formula  symmetry  functional  remark  energy of mixing from ZrC and TaC in the Fm-3m structure [meV/atom]
Zr₃TaC₄  Pm3̄m  r2SCAN+D3(BJ)-ATM  doubtful  -13.89